V<sub>3</sub>MoSi<sub>2</sub> [Fmm2, No. 42] (in the unit cell of Ta<sub>3</sub>MoSi<sub>2</sub>) was studied in PBEsol (remark: doubtful), where its resistivity ρ at 300 K equals 129 μΩ cm.

Within r2SCAN, Ta<sub>2</sub>MoZn [P4/mmm, No. 123] is found to have a resistivity ρ at 300 K of 18 μΩ cm.

LaZn<sub>2</sub>GaAl [Imm2, No. 44] was studied in PBEsol, where its resistivity ρ at 300 K equals 18 μΩ cm.

Within r2SCAN, Hf<sub>3</sub>ZrMo<sub>2</sub>N<sub>6</sub> [P-6m2, No. 187] (remark: doubtful) is found to have a resistivity ρ at 300 K of 202 μΩ cm.

ordered ScTe<sub>0.5</sub>Se<sub>0.5</sub> [P-6m2, No. 187] (+3% uniaxial strain parallel to [0001]) was studied in PBEsol, where its resistivity ρ at 300 K equals 47 μΩ cm.

Within PBEsol, Zr<sub>2</sub>TiVN<sub>4</sub> [P3m1, No. 156] (in the unit cell of Zr<sub>2</sub>TiNbN<sub>4</sub>) is found to have a resistivity ρ at 300 K of 77 μΩ cm.

fcc Ag ((111)-plane biaxial strain: -1.5%) was studied in r2SCAN, where its resistivity ρ at 300 K equals 2 μΩ cm. Experimentally, unstrained Ag (Fm-3m) has a resistivity of 1.59 μΩ cm (bulk).

Ta<sub>2</sub>ZrN<sub>3</sub> [P-62c, No. 190] was studied in r2SCAN, where its resistivity ρ at 300 K equals 29 μΩ cm.